[transition-state theory on ωB97M-V//r2SCAN+rVV10] amorphous SiO2 with 4.1 OH per nm², bis(cyclopentadienyl)dimethylhafnium adsorbed on a full inhibitor layer of trimethoxy(propyl)silane (bound by Si(nPr)(OMe)3 + H* → SiC5H13O2* + CH4O; 2.8 per nm²), 1.45 nm² cell, gas at 10 Pa (remark: not checked against measurements; one patch of a glass that a learned potential made; the slab has a lower form; with estimated vibrations): base-10 logarithm of the equilibrium fractional coverage of the intact adsorbate at 250 °C, without reactions = -8.0